First-principles data

Zn2Rh2Y (P4/mbm, #127) by HSE06 hybrid DFT (remark: doubtful: it includes the strain energy of another functional's geometry) => enthalpy of formation -0.67 eV/atom
Pd3Mg2As2 (C2/m, #12) by r2SCAN meta-GGA => enthalpy of formation -0.56 eV/atom
Sn3Ge2S2Se8 (Cm, #8) by r²SCAN+D3(BJ) => enthalpy of formation -0.34 eV/atom
ZnCuRhHf (F-43m, #216) by r2SCAN meta-GGA => enthalpy of formation -0.45 eV/atom
SnSi2Ge3 (C2/m, #12) by DFT-LDA (remark: doubtful: it includes the strain energy of another functional's geometry) => enthalpy of formation 0.09 eV/atom
AgCoTi4 (P4/mmm, #123) by r2SCAN meta-GGA => enthalpy of formation -0.17 eV/atom
CaKBrI2 (P2_1/m, #11) by r²SCAN+D3(BJ) (remark: doubtful: it includes the strain energy of another functional's geometry) => enthalpy of formation -2.11 eV/atom
Ga5SbAs2Se3 (Pmm2, #25) by r2SCAN meta-GGA => enthalpy of formation -0.50 eV/atom
Ga3Al3Ti8 (C2/m, #12) by GGA-PBEsol => enthalpy of formation -0.44 eV/atom
Bi2InSbTe6 (Imm2) by GGA-PBEsol => enthalpy of formation -0.08 eV/atom
YAlGeO5 (Pbam) by WC (remark: doubtful: it includes the strain energy of another functional's geometry) => enthalpy of formation -2.85 eV/atom
Re2CoO8 (P-3m1, #164) by rev-vdW-DF2 => enthalpy of formation -1.50 eV/atom
GaInLa2O6 (P2_1/c, #14) by SevenNet-l3i5 (machine-learned potential) => enthalpy of formation -2.59 eV/atom
Ba2Na2SeSF2 (Imma) by PBEsol+D3(BJ) (remark: doubtful: it includes the strain energy of another functional's geometry) => enthalpy of formation -2.43 eV/atom
CaLaRh2Sn4 (P-1) by AM05 (remark: doubtful: it includes the strain energy of another functional's geometry) => enthalpy of formation -0.71 eV/atom
TiZrMgO5 (C2/m, #12) by SevenNet-l3i5 (machine-learned potential) => enthalpy of formation -3.06 eV/atom
Co10Fe3Mn (Pm, #6) by GGA-PBEsol (remark: doubtful) => enthalpy of formation 0.04 eV/atom
Mo2Al (P-3m1) by PET-MAD-S 1.6 (machine-learned potential) => enthalpy of formation -0.29 eV/atom
CuZrGe (Pnma, #62) by GGA-PBEsol => enthalpy of formation -0.66 eV/atom
CrFeCo4 (P-1) by MACE-MPA-0 (machine-learned potential) => enthalpy of formation 0.05 eV/atom
CuMo (P4/mmm, #123) by SCAN+rVV10 (remark: doubtful: it includes the strain energy of another functional's geometry) => enthalpy of formation 0.26 eV/atom
MoRuGe (P-6m2) by r²SCAN+D3(BJ)+SOC (remark: doubtful: it includes the strain energy of another functional's geometry) => enthalpy of formation -0.15 eV/atom
InGaNAs (Pmc21) by N12 (remark: doubtful: it includes the strain energy of another functional's geometry) => enthalpy of formation -0.06 eV/atom
Bi2STeCl2 (P3m1) by HSE06+D3(BJ) => enthalpy of formation -0.67 eV/atom